trigonal BiPd2Te3 (P-3m1), substitutional P on the Te site (P_Te), 1 in 18 by TM => density of states N(E) averaged over approximately EF ± 0.4 eV 0.488 states/eV per atom
rhombohedral B2CaNbO6 (R-3) by r²SCAN+rVV10 => density of states N(E) averaged over approximately EF ± 0.4 eV 0.682 states/eV per atom
rhombohedral Ca2Ir3Si (R-3m), neutral vacant Si site (Va_Si), 24-atom cell by TASK => density of states N(E) averaged over approximately EF ± 0.4 eV 0.537 states/eV per atom
monoclinic Hf4S5Se2Te (Cm), substitutional As on the S site (As_S) (site 2 of 5), 1 in 20 by rVV10 => density of states N(E) averaged over approximately EF ± 0.4 eV 0.118 states/eV per atom
tetragonal Al2InRh8Sc4Tl (I4/mmm) by HSE => density of states N(E) averaged over approximately EF ± 0.4 eV 0.175 states/eV per atom, energy of mixing ΔE_mix (reference states: Sc2Rh4InAl and Sc2Rh4TlAl, both in space group P4/mmm) 0.119 meV atom⁻¹
Cu3Au-type Ni3Sn by SCAN+rVV10 => density of states N(E) averaged over approximately EF ± 0.4 eV 0.774 states/eV per atom
SrPt3P (C2/m), K substituting for Sr, 1 in 6 by HSE (remark: doubtful: the cells may differ in a second way, such as a distortion that only some of them made, so their differences needn't come from the stated change) => density of states N(E) averaged over approximately EF ± 0.4 eV 0.204 states/eV per atom
eta-carbide-type Ni2OTi4 by r²SCAN+rVV10 => density of states N(E) averaged over approximately EF ± 0.4 eV 0.754 states/eV per atom, spin polarisation of the electronic states near the Fermi level 21.06 %, maximum local spin moment 0.450 μ_B
rhombohedral AuLa2Rh3 (R-3m), substitutional Cu on the Rh site (Cu_Rh), 1 in 12 by GGA-PBEsol => density of states N(E) averaged over approximately EF ± 0.4 eV 0.647 states/eV per atom
L12 titanium trialuminide, substitutional Cr on the Ti site (Cr_Ti), 1 in 8 by GGA-PBEsol => density of states N(E) averaged over approximately EF ± 0.4 eV 0.552 states/eV per atom, spin polarisation of the electronic states near the Fermi level 4.35 %, total spin moment per cell 3.136 μ_B, maximum local spin moment 2.559 μ_B
cubic nickel diantimonide (Pa-3), neutral B interstitial (B_i), 24-atom cell by AM05 => density of states N(E) averaged over approximately EF ± 0.4 eV 0.398 states/eV per atom
AlB2-type titanium diboride, substitutional Se on the B site (Se_B), 1 in 16 by DFT-LDA => density of states N(E) averaged over approximately EF ± 0.4 eV 0.297 states/eV per atom
tetragonal PdRh2Sb (I4/mmm), neutral vacant Pd site (Va_Pd), 32-atom cell by GGA-PBEsol => density of states N(E) averaged over approximately EF ± 0.4 eV 0.881 states/eV per atom
trigonal MoNbS6W (P3m1), substitutional Se on the S site (Se_S) (site 1 of 6), 1 in 24 by vdW-DF2 => density of states N(E) averaged over approximately EF ± 0.4 eV 0.263 states/eV per atom
Sn2GeSi9 (P3m1), Ga substituting for Ge, 1 in 4 by r²SCAN+SOC => density of states N(E) averaged over approximately EF ± 0.4 eV 0.083 states/eV per atom
tetragonal In5LaY4 (P4/mmm) by HSE => density of states N(E) averaged over approximately EF ± 0.4 eV 0.440 states/eV per atom
monoclinic Co3FeNi3Pt (P2/m) by r²SCAN => density of states N(E) averaged over approximately EF ± 0.4 eV 0.835 states/eV per atom, spin polarisation of the electronic states near the Fermi level -66.58 %, maximum local spin moment 3.048 μ_B
α-NbPd3, substitutional Sc on the Pd site (Sc_Pd) (site 1 of 2), 1 in 27 by HSE => density of states N(E) averaged over approximately EF ± 0.4 eV 0.422 states/eV per atom
Ti4Al3 (Cmmm), Si substituting for Al, 1 in 12 by r²SCAN => density of states N(E) averaged over approximately EF ± 0.4 eV 0.602 states/eV per atom
rhombohedral AlCo2Ni (R3m), substitutional Ru on the Co site (Ru_Co) (next to 9 Co and 3 Ni), 6.25% Ru by GGA-PBEsol => density of states N(E) averaged over approximately EF ± 0.4 eV 1.071 states/eV per atom, maximum local spin moment 1.804 μ_B
tetragonal AuCuPdSc (I-4m2) by optPBE-vdW => density of states N(E) averaged over approximately EF ± 0.4 eV 0.392 states/eV per atom
rhombohedral GdMg2Ni9 (R-3m), neutral vacant Mg site (Va_Mg), 36-atom cell by GGA-PBEsol => density of states N(E) averaged over approximately EF ± 0.4 eV 1.154 states/eV per atom, spin polarisation of the electronic states near the Fermi level 14.85 %, total spin moment per cell 16.57 μ_B, maximum local spin moment 6.966 μ_B
tetragonal Au4GaSb2Sn (I4/mmm), neutral vacant Ga site (Va_Ga), 32-atom cell by r²SCAN+D3(BJ)+SOC => density of states N(E) averaged over approximately EF ± 0.4 eV 0.433 states/eV per atom
tetragonal AgCu (P4mm), substitutional Au on the Ag site (Au_Ag) (site 2 of 5), 1 in 20 by r²SCAN => density of states N(E) averaged over approximately EF ± 0.4 eV 0.272 states/eV per atom